CsInPo2 (I4/mcm); r2SCAN+rVV10; theoretical energy gap 1.11 eV
SrSnSe₂F (P4/nmm); DFT-r2SCAN; number of electrons in occupied 2p states per F atom 5.8; occupied F 2p band center relative to the Fermi level -5.00 eV
NaLi₂PO₄ (Pnma); DFT-r2SCAN; magnitude of C_Q(Li) 0.082 MHz; Li NQR frequency ν_NQR (highest line) 0.045 MHz; main component V_zz of the EFG tensor at P 0.34 ×10²¹ V/m²; (V_xx − V_yy)/V_zz at the P site 0.35
Sr₂MnCl₆ (P2₁/c); r2SCAN+U+rVV10; cell volume per atom 25.1 Å³/atom
LaY₂In (Imm2); DFT-r2SCAN; reflectivity (450 nm) 53 %; reflectivity (550 nm) 55 %; reflectivity (633 nm) 58 %; reflectivity (650 nm) 57 %
BaScHS₂ (P4/mmm); r2SCAN shifted to the HSE06 gap; theoretical E_onset − E_g 0.42 eV; absorption threshold for vertical transitions at α = 10 μm⁻¹ 2.88 eV; absorption coefficient at 589 nm from direct transitions 0.00 per μm; theoretical maximum power conversion efficiency of a 0.5 μm thick solar cell from direct absorption 6.3 %
CaGa₂P₂ (P6₃/mmc); r2SCAN with spin–orbit coupling; bandgap (r2SCAN, SOC included) 0.46 eV
C₂H₉Ag₂N₂S₃Sb (Pc); r2SCAN+rVV10; formation energy per atom -0.24 eV atom⁻¹
WMo₃Te₄Se₄ (P3m1); r2SCAN+rVV10; theoretical direct band gap with SOC 0.43 eV
V₄Ga₂C (Fd3̄m); DFT-r2SCAN; cell volume per atom 12.4 Å³/atom
BaSr₃Pd (Cmmm); r2SCAN+rVV10; hyperbolic bandwidth 0.00 eV; average interband ε₂ between 800 and 2500 nm 31
Ta₂NiIr (I4/mmm); DFT-r2SCAN; bandgap calculated with spin–orbit coupling (SOC) 0.00 eV
Nb₆Mo₅Zn (Immm); DFT-r2SCAN; number of electrons in occupied 4d states per Nb atom 4.2; occupied Nb 4d band center relative to the Fermi level -2.17 eV; number of electrons in occupied 4d states per Mo atom 5.3; occupied Mo 4d band center relative to the Fermi level -2.07 eV; number of electrons in occupied 3d states per Zn atom 9.9; occupied Zn 3d band center relative to the Fermi level -7.17 eV
FeNi₃Zn₂ (P4/mmm); DFT-r2SCAN; interband ε_2 at 0.5 eV 73; interband ε_2 at 0.75 eV 102; interband ε_2 at 1 eV 40; interband ε_2 at 1.25 eV 33; interband ε_2 at 1.5 eV 23; interband ε_2 at 2 eV 17
Ga₃Al₈ (C2/m); DFT-r2SCAN; elastic constant C46 0.7 GPa
CsPuHCl₆ (P1); r2SCAN+rVV10 shifted to the HSE06 gap; refractive index extrapolated to infinite wavelength 1.72; high-frequency dielectric constant 2.95; index of refraction at 589 nm 1.76; zero-frequency electronic birefringence Δn(0) 0.100; birefringence at a wavelength of 589 nm 0.110; absorption threshold for vertical transitions at α = 1 μm⁻¹ 2.78 eV